r2SCAN predicts that Ca<sub>2</sub>LaCu<sub>4</sub>Ga<sub>2</sub> [C2/m] has a density of states within about 0.4 eV of the Fermi energy of 0.545 states/eV per atom.
SOGGA predicts that the (100) surface of BaZn2Bi2 [I4/mmm] (10.0 Å film) has a vacuum work function of 3.63 eV.
PET-OMAD-S (machine-learned potential) gives Ag<sub>3</sub>ZnAl<sub>6</sub> [P-3m1] (remark: doubtful: the cell is unstable against strain in DFT) a bulk modulus B<sub>0</sub> of 96 GPa.
HISS gives the (100) facet of SrTe<sub>3</sub> [P-42<sub>1</sub>m] (film thickness 11.6 Å) an IP of 5.74 eV.
r2SCAN predicts that Y2RuIn3 [P63/mmc] has a heat of formation of -0.51 eV per atom.
r²SCAN+D4 gives AgBi2O3F [P21/m] a theoretical minimum direct energy gap of 2.168 eV.
PET-MAD-S 1.6 (machine-learned potential) predicts that B<sub>4</sub>AlSb<sub>2</sub>PAs<sub>2</sub> [Imm2] has a cell volume per atom of 16.7 A^3/atom.
r2SCAN predicts that the (001) facet of NbNi<sub>4</sub>P<sub>2</sub> [P4<sub>2</sub>/mnm] (film thickness 3.5 Å) has a density of states within about 0.2 eV of the Fermi energy of 0.791 states/eV per atom.
HSE06 gives the neutral O vacancy (site 1 of 2) in LiCO<sub>2</sub> [P2<sub>1</sub>/c] (32-atom supercell, referenced to the pure elements) (remark: doubtful: it includes the strain energy of another functional's geometry) a defect formation enthalpy ΔH<sub>f</sub> of 5.34 eV.
PET-OMat-S (machine-learned potential) predicts that S-site Cl (next to 3 Ta) in TaSn<sub>2</sub>S<sub>2</sub>Se<sub>4</sub> [P3m1] (1 out of 8) (remark: doubtful: it includes the strain energy of another functional's geometry) has a ΔE<sub>sub</sub> of -0.98 eV.
HSE03 gives the (100) facet of RaMnSbF [P4/nmm] (film thickness 9.0 Å) (remark: not the ground state; doubtful: this k-mesh is coarse for a metal) a vacuum work function of 2.50 eV.
mBEEF predicts that Ge-site Bi in Ni<sub>5</sub>GeSi [P4/mmm] (1 out of 4) has a density of states within about 0.4 eV of the Fermi energy of 0.391 states/eV per atom.
BEEF-vdW gives In<sub>3</sub>Ga<sub>6</sub>As<sub>8</sub>Te [Cm] (two dopants in close proximity) (remark: doubtful: it includes the strain energy of another functional's geometry) a pair association energy (negative favors association) of 0.506 eV.
r2SCAN predicts that As substituting for S (site 1 of 6) in Cd7HgS6Te2 [P3m1] (1 in 18) has a lattice parameter along the a axis of 4.276 Å, a lattice parameter c of 28.09 Å, an average distance from the dopant site to its 4 nearest neighbors of 2.584 Å and a ΔV<sub>atom</sub>/V<sub>atom</sub> of 0.239 %.
PBEsol gives Co<sub>8</sub>Al<sub>3</sub>B [P422] a magnetization M of 0.69 Bohr magnetons per atom.
rSCAN predicts that a neutral W vacancy (next to 2 S and 4 Se) in Nb2W2S3Se5 [Pm] (24-atom cell) has a density of states within about 0.4 eV of the Fermi energy of 0.292 states/eV per atom.
PBEsol gives the (11-20) facet of TlMnAsI<sub>6</sub> [P312] (film thickness 3.7 Å) an E<sub>surf</sub> of 0.13 J/m2.
PBEsol predicts that the (11-20) facet of Co<sub>2</sub>PdNi [P-6m2] (film thickness 5.1 Å) has an E<sub>surf</sub> of 2.35 J/m2.
r²SCAN+D4 predicts that Te-site Bi in CdHg<sub>2</sub>SeTe<sub>2</sub> [I-4m2] (1 out of 10) (remark: doubtful) has a total magnetization of the cell of 0.500 Bohr magnetons and a maximum local spin moment of 0.102 Bohr magnetons.
r2SCAN predicts that the (100) facet of Pd<sub>8</sub>SbP<sub>2</sub> [C2/m] (film thickness 10.6 Å) (remark: doubtful) has a density of states within about 0.2 eV of the Fermi energy of 0.368 states/eV per atom.
HSE06 predicts that the (001) facet of Hf<sub>3</sub>CoGa<sub>3</sub> [C2/m] (film thickness 12.4 Å) has a vacuum work function of 4.15 eV.
r2SCAN predicts that Ba<sub>4</sub>Mo<sub>2</sub>S<sub>7</sub>O [C2/m] has a heat of formation of -1.81 eV per atom.
r2SCAN gives the (100) facet of In<sub>2</sub>AlAs<sub>2</sub>Sb [I-4m2] (film thickness 8.6 Å) an EA of 3.88 eV.
PET-OMAD-S (machine-learned potential) predicts that the (10-10) facet of TaIrRh [P6<sub>3</sub>/mmc] (film thickness 3.8 Å) has an E<sub>surf</sub> of 2.54 J/m2.